Simulation summary

r2SCAN+D3(BJ) gives TiW2MoS2Se6 (Pmm2) an average DOS within approximately ±0.4 eV of the Fermi level of 0.320 states/eV per atom, a maximum zone-centre vibrational frequency of the computational cell of 396.3 cm-1 and an energy of mixing ΔE_mix (reference states: W3MoS2Se6 and Ti3MoS2Se6, both in space group Pmm2) of 21.09 meV/atom.
GGA-PBEsol gives LiAg3O2 (Pn-3m) an average DOS within approximately ±0.4 eV of the Fermi level of 0.536 states/eV per atom and a maximum zone-centre vibrational frequency of the computational cell of 331.3 cm-1.
r²SCAN gives orthorhombic FeN2 (iron dinitride) (No. 58) (remark: doubtful: it relaxed to a cell whose proportions differ from the given one's by over 8%) an average DOS within approximately ±0.4 eV of the Fermi level of 0.274 states/eV per atom, a spin polarization ratio near the Fermi energy of -34.91 % and a largest local spin magnetic moment μ_spin of 1.740 μ_B.
GGA-PBEsol predicts that triclinic Hf2SnSTe3Se2 (No. 1) has an average DOS within approximately ±0.4 eV of the Fermi level of 0.307 states/eV per atom.
r²SCAN predicts that BaRuIrGe2 (F222) has an average DOS within approximately ±0.4 eV of the Fermi level of 0.388 states/eV per atom.
rVV10 predicts that monoclinic ZrTe3 (zirconium tritelluride) (No. 11) has an average DOS within approximately ±0.4 eV of the Fermi level of 0.354 states/eV per atom.
HSE06 gives monoclinic Y6AlGaSe4 (No. 12) ((001) plane strained biaxially by +0.5%) an average DOS within approximately ±0.4 eV of the Fermi level of 0.193 states/eV per atom, an energy relative to the unstrained structure of 0.450 meV/atom and an average in-plane normal stress (+ tensile, − compressive) of 0.554 GPa.
rVV10 gives monoclinic V2MoTe6 (No. 12) an average DOS within approximately ±0.4 eV of the Fermi level of 0.577 states/eV per atom.
LAK gives orthorhombic MgZnLa4N4 (No. 65) an average DOS within approximately ±0.4 eV of the Fermi level of 0.311 states/eV per atom.
LDA predicts that tetragonal Zr4Ta4HgAu3 (No. 107) has an average DOS within approximately ±0.4 eV of the Fermi level of 0.848 states/eV per atom.
GGA-PBEsol gives monoclinic B5N3P2 (No. 8) an average DOS within approximately ±0.4 eV of the Fermi level of 0.147 states/eV per atom.
PBEsol+SOC predicts that orthorhombic FePt (iron platinum) (No. 70) has an average DOS within approximately ±0.4 eV of the Fermi level of 0.977 states/eV per atom, a largest local spin magnetic moment μ_spin of 2.875 μ_B and a largest magnitude of the atomic orbital moment μL of 0.077 μ_B. In the lab, FePt (CuAuI type, P4/mmm) shows an ordered moment of 2.8 μB (for Fe, 300 K, ordered, moment parallel to c, neutron diffraction).